Q: What does r²SCAN+rVV10 give for the reaction [C6H5N]H* + Hf(NMe2)4 → [C6H5N]Hf(NMe2)3* + HNMe2 (Hf(NMe2)4 = tetrakis(dimethylamido)hafnium) at a full inhibitor layer of aniline (bound by aniline → C6H6N* + H*; 4.5 per nm²), less one molecule per cell, on bare C54 TiSi2(001) surface (1.57 nm² cell) (remark: the slab has a lower form)?
A: The Bader charge of the reacting H atom at the transition state is 0.48 e and the Bader charge of the reacting Hf atom at the transition state is 2.39 e.

Q: What does r²SCAN+rVV10 give for the reaction [C4H9O3P]H* + Hf(MeCp)2Me(OMe) → [C4H9O3P]Hf(MeCp)2(OMe)* + CH4 (Hf(MeCp)2Me(OMe) = methoxo(methyl)bis(methylcyclopentadienyl)hafnium) at a full inhibitor layer of butylphosphonic acid (bound by BuPO3H2 + OH* → PC4H10O3* + H2O; 3.4 per nm²) on a-SiO2 slab with 4.1 surface OH per nm² (1.45 nm² cell) (remark: one patch of a glass that a learned potential made; the slab has a lower form)?
A: The Bader charge of the reacting H atom at the transition state is 0.66 e, the Bader charge of the reacting O atom at the transition state is -1.46 e, the Bader charge of the reacting Hf atom at the transition state is 2.36 e and the Bader charge of the reacting C atom at the transition state is -0.48 e.

Q: What does r²SCAN+rVV10 give for the reaction C5H7O2* + H2O → Hacac + OH* at a full inhibitor layer of acetylacetone (enol) (bound by Hacac → C5H7O2* + ½ H2; 2.5 per nm²) on Ru (0001), bare (1.57 nm² cell)?
A: The Bader charge of the reacting H atom at the transition state is 0.48 e.

Task: estimate the r²SCAN+rVV10 result for the reaction O-H* + RuO4 → O* and (RuO4·H)* on amorphous MoO3 with 4.1 OH per nm² (a model of molybdenum's native oxide) (1.46 nm² cell) (remark: one patch of a glass that a learned potential made).
Answer: Bader charge of the reacting H atom at the transition state 0.66 e

Q: What does r²SCAN+rVV10 give for the reaction O-H* + butanal → O-(butanal·H)* on hydroxylated m-ZrO2(-111) slab carrying 4.5 bridging OH per nm² (1.33 nm² cell)?
A: The Bader charge of the reacting H atom at the transition state is 0.62 e and the Bader charge of the reacting C atom at the transition state is 1.03 e.

Task: estimate the r²SCAN+rVV10 result for the reaction MoCp2H2 → MoH(C5H5)2* + H* (MoCp2H2 = bis(cyclopentadienyl)dihydridomolybdenum) at a full inhibitor layer of acetic acid (bound by AcOH → C2H3O* + O* + ½ H2; 3.9 per nm²), less one molecule per cell, on Mo (110), bare (1.54 nm² cell) (remark: an unconfirmed saddle; the inhibitors move aside, over an unknown barrier).
Answer: Bader charge of the reacting H atom at the transition state -0.36 e

Task: estimate the r²SCAN+rVV10 result for the reaction O-H* + AlCl3 → O-AlCl2* + HCl (first ligand exchange) on hydroxylated monoclinic HfO2(-111), with 2.3 terminal OH and 2.3 bridging OH per nm² (1.31 nm² cell) (remark: other bonds change too; the saddle covers only part of the step; the saddle may be that of another motion; charges from the smooth valence density).
Answer: Bader charge of the reacting H atom at the transition state 0.66 e, Bader charge of the reacting Al atom at the transition state 2.41 e and Bader charge of the reacting Cl atom at the transition state -0.79 e

Q: What does r²SCAN+rVV10 give for the reaction O-H* + ZnCl2 → O-ZnCl* + HCl (first ligand exchange) on hydroxylated rutile SnO2(110) with 4.7 terminal OH and 4.7 μ-OH per nm² (1.29 nm² cell) (remark: sensitive to the slab's thickness)?
A: The Bader charge of the reacting H atom at the transition state is 0.45 e, the Bader charge of the reacting Zn atom at the transition state is 1.26 e and the Bader charge of the reacting Cl atom at the transition state is -0.44 e.

Task: estimate the r²SCAN+rVV10 result for the reaction NH2* + H* → NH3(g) (recombinative desorption) at two neighbouring top atoms (Ga-NH2 and Ga-H) on otherwise H-terminated GaN(0001) with one Sc atom substituted at the nearest equivalent top-layer site not bonded to the reaction site (H on three top atoms in four, 1.05 nm² cell) (remark: the surface rearranged as it relaxed).
Answer: Bader charge of the reacting H atom at the transition state 0.14 e and Bader charge of the reacting N atom at the transition state -1.20 e

Task: estimate the r²SCAN+rVV10 result for the reaction O-H* + Hf(NO3)4 → O-Hf(NO3)3* + HNO3 on model native oxide of Cu: Cu2O(100), bridging OH coverage 5.6 per nm² (1.43 nm² cell).
Answer: Bader charge of the reacting H atom at the transition state 0.64 e and Bader charge of the reacting Hf atom at the transition state 2.69 e

Q: What does r²SCAN+rVV10 give for the reaction [C4H10O3P]H* + Hf(OtBu)4 → [C4H10O3P]Hf(OtBu)3* + tBuOH (Hf(OtBu)4 = tetrakis(tert-butoxo)hafnium) at a full inhibitor layer of butylphosphonic acid (bound by BuPO3H2 → PC4H10O3* + ½ H2; 5.4 per nm²), less one molecule per cell, on W (110), bare (1.48 nm² cell) (remark: an inhibitor lifts off the surface, over an unknown barrier; an unconfirmed saddle; the reference layer relaxed to a lower form)?
A: The Bader charge of the reacting H atom at the transition state is 0.65 e and the Bader charge of the reacting Hf atom at the transition state is 2.65 e.

Task: estimate the r²SCAN+rVV10 result for the reaction [C4H9O3P]H* + Ru(EtCp)2 → [C4H9O3P]Ru(EtCp)* + EtCpH (Ru(EtCp)2 = bis(ethylcyclopentadienyl)ruthenium) at a full inhibitor layer of butylphosphonic acid (bound by BuPO3H2 + OH* → PC4H10O3* + H2O; 1.4 per nm²) on amorphous WO3 with 4.1 OH per nm² (a model of tungsten's native oxide) (1.46 nm² cell) (remark: may be too low, as electrons probably enter the slab's coarsely sampled conduction band; one patch of a glass that a learned potential made).
Answer: Bader charge of the reacting H atom at the transition state 0.42 e, Bader charge of the reacting Ru atom at the transition state 0.90 e and Bader charge of the reacting C atom at the transition state -0.18 e

Task: estimate the r²SCAN+rVV10 result for the reaction C5H7O2* + H* → Hacac at a full inhibitor layer of acetylacetone (enol) (bound by Hacac + OH* → C5H7O2* + H2O; 2.8 per nm²) on OH-terminated wz-CoO(0001), 5.7 bridge-bonded OH per nm², a model for cobalt's native oxide (1.40 nm² cell).
Answer: Bader charge of the reacting H atom at the transition state 0.61 e

Task: estimate the r²SCAN+rVV10 result for the reaction N-H* + Hf(OMe)4 → N-Hf(OMe)3* + MeOH (first ligand exchange) on β-Si3N4(0001) with mixed NH2 (6.0 per nm²) and NH (6.0 per nm²) termination (1.50 nm² cell).
Answer: Bader charge of the reacting H atom at the transition state 0.56 e, Bader charge of the reacting Hf atom at the transition state 2.64 e and Bader charge of the reacting O atom at the transition state -1.23 e

Task: estimate the r²SCAN+rVV10 result for the reaction O-H* + Hf(NO3)4 → O-Hf(NO3)3* + HNO3 on TiN(111) surface with a full O monolayer at bulk-continuation N sites, one in three O present as O-H (0.93 nm² cell).
Answer: Bader charge of the reacting H atom at the transition state 0.65 e and Bader charge of the reacting Hf atom at the transition state 2.71 e

Q: What does r²SCAN+rVV10 give for the reaction N-H* + SiMe3(NMe2) → N-SiMe3* + HNMe2 (SiMe3(NMe2) = (dimethylamino)trimethylsilane) on AlN(0001) slab in which three of every four top aluminum atoms carry NH2 and the fourth carries NH3 (1.00 nm² cell) (remark: the polar slab has an unscreened field)?
A: The Bader charge of the reacting H atom at the transition state is 0.44 e and the Bader charge of the reacting Si atom at the transition state is 2.87 e.

Task: estimate the r²SCAN+rVV10 result for the reaction O-H* + GaMe3 → O-GaMe2* + CH4 (first ligand exchange) on hydroxylated (010) surface of β-Ga2O3 with terminal and bridging OH densities of 5.8 and 5.8 nm⁻², respectively (1.37 nm² cell).
Answer: Bader charge of the reacting H atom at the transition state 0.47 e, Bader charge of the reacting Ga atom at the transition state 1.47 e and Bader charge of the reacting C atom at the transition state -0.46 e

Task: estimate the r²SCAN+rVV10 result for the reaction O-H* + Ir(acac)3 → O-Ir(acac)2* + Hacac (first ligand exchange) on hydroxylated α-Al2O3 substrate, (0001) face, bridging OH site density 15.3 nm⁻² (1.37 nm² cell) (remark: crowded by its periodic images).
Answer: Bader charge of the reacting H atom at the transition state 0.68 e and Bader charge of the reacting Ir atom at the transition state 1.64 e

Task: estimate the r²SCAN+rVV10 result for the reaction O-H* + MoO2Cl2 → O-MoOCl2(OH)* on 4H-SiC(0001) slab with every top-layer silicon atom terminated by one OH group (0.98 nm² cell) (remark: an unconfirmed saddle; on the hexagonally stacked one of this polytype's two terraces).
Answer: Bader charge of the reacting H atom at the transition state 0.66 e and Bader charge of the reacting Mo atom at the transition state 2.54 e

Task: estimate the r²SCAN+rVV10 result for the reaction O-H* + Sn(OMe)4 → O-Sn(OMe)3* + MeOH (first ligand exchange) on hydroxylated wurtzite ZnO(0001), with 5.6 bridging OH per nm² (1.08 nm² cell) (remark: the polar slab has an unscreened field).
Answer: Bader charge of the reacting H atom at the transition state 0.61 e and Bader charge of the reacting Sn atom at the transition state 2.56 e

Q: What does r²SCAN+rVV10 give for the reaction O-H* + MoO2Cl2 → O-MoOCl2(OH)* at a full inhibitor layer of butylphosphonic acid (bound by BuPO3H2 + OH* → PC4H10O3* + H2O; 4.7 per nm²), less one molecule per cell, on amorphous Ta2O5 with 4.7 OH per nm² (1.27 nm² cell) (remark: a surface atom is drawn up, over an unknown barrier; an unconfirmed saddle; one patch of a glass that a learned potential made; the reference layer relaxed to a lower form; the slab has a lower form)?
A: The Bader charge of the reacting H atom at the transition state is 0.63 e and the Bader charge of the reacting Mo atom at the transition state is 2.54 e.

Q: What does r²SCAN+rVV10 give for the etch step *OH + *OH → *O + H2O(g) (H2O forming from OH and a neighbouring OH; once the site has reacted with 2 HF) on bare rutile TiO2(110) (1.15 nm² cell) (remark: sensitive to the slab's thickness)?
A: The Bader charge of the reacting H atom at the transition state is 0.63 e.

Task: estimate the r²SCAN+rVV10 result for the etch step *OH + *OH → *O + H2O(g) (H2O forming from OH and a neighbouring OH; once the site has reacted with 2 HCl) on MgO(100) (clean surface) (1.41 nm² cell) (remark: the saddle covers only a later part of the step; charges from the smooth valence density).
Answer: Bader charge of the reacting H atom at the transition state 0.66 e

Q: What does r²SCAN+rVV10 give for the reaction O-H* + O-SiH2(NEt2)* → (O)2SiH2* + HNEt2 (later ligand exchange; following O-H* + SiH2(NEt2)2 → O-SiH2(NEt2)* + HNEt2; the grafted Si is bonded to one O of the surface) on amorphous InGaZnO4 with an areal OH density of 6.9 groups/nm² (1.16 nm² cell) (remark: one patch of a glass that a learned potential made)?
A: The Bader charge of the reacting H atom at the transition state is 0.46 e, the Bader charge of the reacting Si atom at the transition state is 3.04 e and the Bader charge of the reacting N atom at the transition state is -1.27 e.